Compound, Space group, Theory, Remark, Result
Al₃As₂Sb, Imm2, PBEsol, doubtful, m_h* (harmonic average over directions) 0.217 m_e
Ba₂SrRuO₆, I4/m, vdW-DF2, not the ground state, density of states within about 0.2 eV of the Fermi energy 0.523 states/eV per atom; spin polarization ratio near the Fermi energy 95.00 %; maximum spin magnetic moment on a single atom 1.208 μ_B